DFT (PBEsol) run on rhombohedral Co4Ga3Pb [R-3m] (remark: without LO-TO splitting) finished: maximum zone-center phonon frequency (no LO-TO splitting) = 267 cm-1
PET-OMAD-S (machine-learned potential) run on GeSn11 [P31m] (remark: without LO-TO splitting) finished: maximum zone-center phonon frequency (no LO-TO splitting) = 204 cm-1